harmonic transition-state theory on rev-vdW-DF2 run on decomposition step of surface-bound cyclic CH₂CH₂CH₂CH₂CH₂CH to cyclic CH₂CH₂CH₂CH₂CHCH plus adsorbed H on Mo(321) (remark: this method missed its lab check on barriers) finished: log10(kf/s⁻¹) at 200 °C = 12.4, log10(kf/s⁻¹) at 300 °C = 12.5, log10(kf/s⁻¹) at 400 °C = 12.6, common logarithm of the rate constant of the back reaction in s⁻¹ per site, at 300 °C and unit coverages = 6.5
harmonic transition-state theory on rev-vdW-DF2 run on RuCl₂(CO)₃* fragmentation step giving RuCl₂(CO)₂* + CO* on an Ru(0001) slab (remark: this method missed its lab check on barriers; it probably has a faster way to split; further bonds break past the saddle) finished: log10(kf/s⁻¹) at 200 °C = 10.5, log10(kf/s⁻¹) at 300 °C = 10.9, log10(kf/s⁻¹) at 400 °C = 11.1, common logarithm of the rate constant of the back reaction in s⁻¹ per site, at 300 °C and unit coverages = 5.6, log10 of the reaction probability per gas-surface collision at 300 °C = 0.0